Computed values

1. Zr2TiN3 (space group P-3m1), Nb substituting for Ti, 1 in 4: DFT-PBEsol length of lattice vector a 3.158 angstrom, lattice parameter c 7.693 angstrom, average distance from the impurity site to the 6 nearest atoms 2.204 angstrom, ΔV<sub>atom</sub>/V<sub>atom</sub> 0.795 %
2. Si6Ge5C (space group Cm): DFT-r2SCAN length of lattice vector a 6.526 angstrom, unit cell dimension b 11.34 angstrom, lattice parameter c 6.523 angstrom
3. orthorhombic ordered Sn<sub>0.5</sub>Si<sub>0.5</sub>O<sub>2</sub> (space group #65), Ag on the Si site, site fraction 1/4: DFT-PBEsol length of lattice vector a 6.372 angstrom, unit cell dimension b 6.483 angstrom, lattice parameter c 3.033 angstrom, average distance from the impurity site to the 6 nearest atoms 2.072 angstrom, ΔV<sub>atom</sub>/V<sub>atom</sub> 4.917 %
4. rhombohedral ordered GaP<sub>0.5</sub>As<sub>0.5</sub> (space group #160): DFT (LDA) length of lattice vector a 3.887 angstrom, lattice parameter c 38.08 angstrom, density ρ 4.906 g cm⁻³, average nearest-neighbor distance ⟨d<sub>NN</sub>⟩ 2.363 angstrom, shortest nearest-neighbor distance 2.334 angstrom